{"formula": "RbK₃S₂", "sg": "P4̄m2", "case": "under 0.5 GPa", "xc": "HSE06 hybrid DFT", "lowest q = 0 optical phonon frequency ν_opt (minus sign if imaginary) [cm-1]": 67.14}
{"formula": "Mo₃S₃Se₂Te", "sg": "P3m1", "case": "-0.8% uniaxial deformation along [11̄00]", "xc": "r²SCAN+D3(BJ)", "lowest q = 0 optical phonon frequency ν_opt (minus sign if imaginary) [cm-1]": 20.71}
{"formula": "Ni₃Ag₂Co₃", "sg": "P3m1", "xc": "PET-OMat-S (machine-learned potential)", "lowest q = 0 optical phonon frequency ν_opt (minus sign if imaginary) [cm-1]": 35.71}
{"formula": "Ba6SSe3Te2", "sg": "C2/m", "xc": "r2SCAN meta-GGA", "lowest q = 0 optical phonon frequency ν_opt (minus sign if imaginary) [cm-1]": 41.44, "average κ_L at 300 K [W/(m K)]": 2.522, "direction-averaged lattice contribution to the thermal conductivity at 300 K with every element isotopically pure [W/(m K)]": 2.540}
{"formula": "GaAl₃N₂Bi₂", "sg": "Cmm2", "case": "in the GaAl₃N₂Sb₂ lattice", "xc": "r2SCAN meta-GGA", "lowest q = 0 optical phonon frequency ν_opt (minus sign if imaginary) [cm-1]": -111.9}
{"formula": "Cd₂ZnMgTe₄", "sg": "Cm", "xc": "DFT (PBEsol)", "lowest q = 0 optical phonon frequency ν_opt (minus sign if imaginary) [cm-1]": 29.98}
{"formula": "FeS (iron monosulfide)", "sg": "P4/nmm", "case": "+2% uniaxial deformation along [100]", "xc": "DFT-LDA", "lowest q = 0 optical phonon frequency ν_opt (minus sign if imaginary) [cm-1]": 263.0}
{"formula": "AlCdSbSe", "sg": "R3m", "xc": "PBEsol+D3(BJ)", "lowest q = 0 optical phonon frequency ν_opt (minus sign if imaginary) [cm-1]": 38.59}
{"formula": "Al₇N₂P₄As", "sg": "R3m", "xc": "r2SCAN meta-GGA", "lowest q = 0 optical phonon frequency ν_opt (minus sign if imaginary) [cm-1]": 53.68}
{"formula": "A15 AuTa₃", "case": "(001) in-plane biaxial strain of +0.5%", "xc": "DFT (PBEsol)", "lowest q = 0 optical phonon frequency ν_opt (minus sign if imaginary) [cm-1]": 71.30}
{"formula": "Al₂GaN₃", "sg": "I4̄m2", "case": "+0.8% uniaxial deformation along [100]", "xc": "r2SCAN meta-GGA", "lowest q = 0 optical phonon frequency ν_opt (minus sign if imaginary) [cm-1]": 225.2, "average κ_L at 300 K [W/(m K)]": 126.4, "in-plane (⊥ c) lattice thermal conductivity at 300 K [W/(m K)]": 148.2, "direction-averaged lattice contribution to the thermal conductivity at 300 K with every element isotopically pure [W/(m K)]": 132.6}
{"formula": "TiNiB", "sg": "Cmcm", "xc": "PET-OMat-S (machine-learned potential)", "lowest q = 0 optical phonon frequency ν_opt (minus sign if imaginary) [cm-1]": 171.7}
{"formula": "SnLi₂MgTe₄", "sg": "I4̄", "xc": "WC", "lowest q = 0 optical phonon frequency ν_opt (minus sign if imaginary) [cm-1]": 36.48}
{"formula": "Mg2CaBN3", "sg": "P63/mmc", "case": "-0.5% biaxial strain in the (0001) plane", "xc": "r2SCAN meta-GGA", "lowest q = 0 optical phonon frequency ν_opt (minus sign if imaginary) [cm-1]": 45.78}
{"formula": "Pb3SeTe2", "sg": "Immm", "xc": "DFT (PBEsol)", "lowest q = 0 optical phonon frequency ν_opt (minus sign if imaginary) [cm-1]": -29.93}
{"formula": "Ni₂RuW", "sg": "I4̄m2", "xc": "r2SCAN meta-GGA", "lowest q = 0 optical phonon frequency ν_opt (minus sign if imaginary) [cm-1]": 147.5}